DFT results

| crystal | space group | theory | highest LO frequency of the IR-active modes [1/cm] |
|---|---|---|---|
| KMnBr3 | Pnma | r²SCAN+U+rVV10 and PBEsol+U | 229 |
| La2CuFeO6 | C2/m | r²SCAN+U and HSE06 | 642 |
| perovskite SmCrO3 | - | r²SCAN+U and HSE06 | 716 |
| YCu2ScO2Se2 | P4mm | r2SCAN meta-GGA | 594 |
| cubic FeS2 | - | r2SCAN meta-GGA | 440 |
| antiperovskite Mg3AsN | Pm-3m | r2SCAN meta-GGA | 629 |
| olivine-type Er2ZnS4 | - | r2SCAN meta-GGA | 370 |
| KAg3Se2 | C2/m | r2SCAN meta-GGA | 171 |
| ZnMnAl4Se8 | C2 | r²SCAN and HSE06 | 399 |
| BaHfN2 | P4/nmm | r2SCAN meta-GGA | 748 |
| CuGaSnSe4 | I-4 | r²SCAN and r²SCAN+rVV10 | 258 |
| CsIn3 | I-4m2 | r2SCAN meta-GGA | 192 |
| GaGeSbSe | P3m1 | r²SCAN and r²SCAN+rVV10 | 297 |
| TmAgTe2 | P-42_1m | r²SCAN and r²SCAN+rVV10 | 167 |
| CoCO3 | R-3c | r²SCAN+U and HSE06 | 1574 |
| tetragonal LaFeAsO | - | r²SCAN and PBEsol+U | 527 |
| CdZn3S4 | P-43m | r2SCAN meta-GGA | 329 |
| TlDyS2 | R-3m | r²SCAN and r²SCAN+rVV10 | 291 |
| Cs2AgNbSe4 | Fddd | r²SCAN and r²SCAN+rVV10 | 323 |
| AgPdF3 | P21/m | r2SCAN meta-GGA | 579 |
| Cs2EuNb6Br18 | R-3 | PBEsol+U | 267 |
| FeIn2TeSe3 | P1 | r²SCAN+rVV10 and PBEsol+U | 240 |
| MnSc2Se2S2 | Cm | r²SCAN and PBEsol+U | 360 |
| Ag2O3 | Fdd2 | r2SCAN meta-GGA | 615 |
| Cu2HgSiSeS3 | Cm | r2SCAN meta-GGA | 509 |
| Sr4GeTe5 | I4 | r²SCAN and r²SCAN+rVV10 | 176 |
| Ca5Te3O14 | Cmce | r2SCAN meta-GGA | 806 |
| ScSnNbO6 | P4_2nm | r2SCAN meta-GGA | 785 |
| spinel HgIn2S4 | - | r2SCAN meta-GGA | 316 |
| brucite Mg(OH)2 | P-3m1 | r²SCAN and r²SCAN+rVV10 | 3844 |
| BiMg2VO6 | Pnma | r2SCAN meta-GGA | 970 |
| GaSe | C2/m | r²SCAN and r²SCAN+rVV10 | 295 |